First-principles data

Within HSE06 hybrid DFT, a Si dangling bond (backed by three O) with As in place of the Si near the interface of SiO2 on Si0.75Ge0.25(110) strained to Si (4.3 Å into the amorphous SiO2 from interface 2) (remark: one site in one model; not checked against measurements) is found to have a passivation reaction energy (negative if exothermic) exchanging atoms with grey As and Si (Fermi level at mid-gap of Si0.75Ge0.25) of 1.82 eV. a N_3≡As configuration, As substituting for the dangling-bond Si, near the interface of Si3N4 on the polar GaN faces (5.1 Å deep in a-Si3N4 on N-face GaN (000-1), interface 2) was studied in HISS (remark: one site in one model; not checked against measurements), where its passivation reaction energy (negative if exothermic) exchanging atoms with grey As and Si (Fermi level at mid-gap of GaN) equals 1.00 eV.